[r2SCAN meta-GGA] Ba2Pt4Zn3Ge (space group P-4m2): Fermi-level density of states = 0.55 per eV per atom